compound & case & functional & remark & switching barrier [meV per 5-atom cell] \\
\hline
1L-Ga$_{2}$Se$_{3}$ (α-In$_{2}$Se$_{3}$ type) & at -2% biaxial strain, uniform polarization reversal at fixed lattice & GGA-PBEsol & not checked against measurements; the gap closes away from the polar form, so it's sensitive to the k-mesh & 87.14 \\